DFT results

Crystal  Symmetry  Case  Functional  Result
NbAu4(110)  I4/m, no. 87  13.5 Å film  MACE-MPA-0 (machine-learned potential)  surface energy 1.02 J m-2
Sc8As4S3  C2/m, no. 12  -  r2SCAN meta-GGA  density of electronic states g(E) within roughly 0.4 eV on either side of the Fermi level 0.409 states/eV per atom